Simulation summary

1. trigonal Li6Ir3Sb in P-31m: r2SCAN E_form -0.24 eV per atom
2. orthorhombic LiMg4In in Amm2: r2SCAN K 38 GPa, G 22 GPa, E-modulus 54 GPa
3. CaSiH in R-3m: r2SCAN room-temperature resistivity 86.6 μΩ·cm
4. alpha-PbO2-type calcium chloride: r2SCAN+rVV10 density ρ 2.26 g/cc, decomposition energy (negative if stable) 8 meV/atom, crystal binding energy relative to isolated atoms 4.41 eV per atom [measured: CaCl2 (Pnnm): cohesive energy 4.17 eV per atom (heats of formation); CaCl2 (hydrophilite, Pnnm): density 2.15 g/cm³]
5. orthorhombic K2SnBi2 in Ibam: HSE06 calculated bandgap 0.69 eV
6. CsYHg2Cd2 in P-3m1: r2SCAN magnetization M 0.00 Bohr magnetons per atom
7. orthorhombic RbP4N7 in Pnma: r2SCAN magnetization M 0.00 Bohr magnetons per atom
8. orthorhombic LiCuF4 in Cmmm: r2SCAN site magnetic moment (max.) 1.21 μ_B, μ_0M 0.00 T, energy gain of the FM state over the most stable alternative spin configuration -9 meV per magnetic atom
9. LiOH in P4/nmm: r2SCAN density ρ 1.51 g/cc, decomposition energy (negative if stable) -74 meV/atom, crystal binding energy relative to isolated atoms 3.89 eV per atom [measured: density 1.46 g/cm³, cohesive energy 1111.1 kJ/mol (298.15 K, atomisation enthalpy at 298 K)]
10. monoclinic Au2ScInS4 in P2/m: r2SCAN density ρ 6.03 g/cc, decomposition energy (negative if stable) 28 meV/atom
11. trigonal RbNa2Nb3O9 in P3c1: r2SCAN density ρ 4.81 g/cc, decomposition energy (negative if stable) 32 meV/atom, crystal binding energy relative to isolated atoms 5.89 eV per atom
12. orthorhombic KLuMgS3 in Cmcm: HSE06+D3 calculated minimum direct energy gap 3.97 eV, density ρ 3.94 g/cc, decomposition energy (negative if stable) 124 meV/atom